{"compound": "S substituting for Si at the B20 CoSi(001)/O-terminated α-quartz SiO2(0001) coincidence interface", "system": "substituting for Si 1.0 Å from the interface plane, one solute atom per 1.54 nm², matched at 8:7 surface cells, rotated by 0°, SiO2 strained by 2.9% and 1.8%", "method": "DFT (r2SCAN)", "remark": "not checked against measurements; an idealized interface, with no sites tried inside the SiO2; the partner has distorted; the host has moments that may be an artifact; the interface was relaxed in a higher electronic state", "bulk-to-segregation-site energy difference for the solute, substitutional in bulk CoSi as reference (negative = exothermic segregation) [eV]": -1.82}
{"compound": "pristine ruthenium (0001) substrate", "system": "Nb atom (bonded to 5 Cl, and to 3 Ru of the surface) of intact adsorbed NbCl5, coverage 0.99 per nm²", "method": "r²SCAN on r²SCAN+rVV10 geometries", "Q_Bader of Nb (ground state) [e]": 1.86, "Nb Bader charge (core-hole state, incl. hole charge) [e]": 1.42, "Bader electron gain ΔN of the adsorbate in response to core ionization (overestimates the transferred charge)": 1.25}
{"compound": "amorphous In-Ga-Zn oxide (In:Ga:Zn = 1:3:2)", "system": "O atom (of a hydroxyl; neighbours Zn at 2.08 Å (which has 5 O), In at 2.27 Å (6 O), In at 2.32 Å (6 O); H at 0.971 Å; 0.97 Å from the defect) at interstitial H (charge +1; as a hydroxyl; nearest metals Zn at 2.4 Å, In at 2.5 Å, In at 2.8 Å, Ga at 2.9 Å and Zn at 2.9 Å)", "method": "HSE06 on r²SCAN geometries", "remark": "such values missed their lab check; a learned potential made the glass", "C_Q (e²qQ/h) of ¹⁷O [MHz]": -5.84, "quadrupole asymmetry parameter η": 0.31}
{"compound": "interstitial H in amorphous Ga-Zn oxide (Ga:Zn = 2:1)", "system": "mean over sites", "method": "HSE06 (relaxed in HSE06) + transition-state theory with r²SCAN prefactors", "remark": "a learned potential made the glass; not checked against measurements", "log10 of the proton hop rate (s⁻¹) to another O, lowest-barrier hop, charge state +1, 100 °C": 4.7, "log10 of the proton hop rate (s⁻¹) to another O, lowest-barrier hop, charge state +1, 250 °C": 7.1, "log10 of the proton hop rate (s⁻¹) to another O, lowest-barrier hop, charge state +1, 400 °C": 8.4}
{"compound": "Ce-doped tetragonal ZrO2 (P42/nmc) with 3.12% of the cation sites substituted", "system": "stress-free, one quasi-random Zr31CeO64 cell", "method": "DFT (LDA)", "shortest lattice parameter of the pseudocubic cell [Å]": 5.042, "intermediate pseudocubic lattice parameter [Å]": 5.042, "largest of the three pseudocubic cell lengths [Å]": 5.118}
{"compound": "organosilicate glass (SiCOH) with one methyl group to each Si (modelled as Si22C22O33H66)", "system": "one CH4 molecule, at one cell's lowest site, centred 2.1 Å from the nearest atom of the undisturbed glass, closest contact H to H 2.43 Å, at rest", "method": "r²SCAN+rVV10", "remark": "the glass is a bond-switching model", "7th highest harmonic frequency of the guest (host atoms fixed) [cm-1]": 1320, "8th highest harmonic frequency of the guest (host atoms fixed) [cm-1]": 1320, "9th highest harmonic frequency of the guest (host atoms fixed) [cm-1]": 1310, "10th highest harmonic frequency of the guest (host atoms fixed) [cm-1]": 280, "11th highest harmonic frequency of the guest (host atoms fixed) [cm-1]": 210, "12th highest harmonic frequency of the guest (host atoms fixed) [cm-1]": 160}
{"compound": "amorphous In-Ga-Zn oxide (In:Ga:Zn = 1:2:1)", "system": "O atom (neighbours Ga at 1.82 Å (which has 4 O), Ga at 1.96 Å (6 O), Zn at 1.97 Å (5 O)), defect-free, quenched sample 3", "method": "LAK ΔSCF on r²SCAN geometries", "remark": "not checked against measurements; a learned potential made the glass", "O 1s core-level shift (CLS) from the mean O binding energy in the pristine film [eV]": -0.06}
{"compound": "Si(111), with one H on each top Si atom", "system": "etch step (*Si)SiH2F + H2O(g) → *SiH + SiH2F(OH)(g) (H2O breaking the last Si-Si back bond), 1.15 nm² cell", "method": "HSE06-D3(BJ)//r²SCAN+rVV10 with a ωB97M-V cluster correction", "remark": "r2SCAN+rVV10 missed its lab check on barriers", "energy barrier from the adsorbed reactants to the transition state [eV]": 1.25, "ΔETS vs. isolated reactants [eV]": 1.07, "activation energy of the reverse reaction starting from the adsorbed products [eV]": 2.17, "maximum energy increase from any state to any later state along the reaction path, counting desorption [eV]": 1.25}